Compound & Symmetry & Case & Functional & Remark & Zero-field splitting D (spin-spin part only) [MHz] & Size of the zero-field splitting E (spin-spin part only) [MHz] \\
\hline
4H-SiC & P63mc & Hg on Si's site, 4H polytype, charge 0, spin 1, on the hexagonal site of Si, about Cs symmetry & r2SCAN on HSE06 geometries & such values missed their lab check; not corrected for spin contamination; values under 150 MHz may be the supercell's & 1820 & 2 \\